Ti5Cd (P2/m, monoclinic) by optB88-vdW → density of electronic states g(E) within roughly 0.4 eV on either side of the Fermi level 1.437 states/eV per atom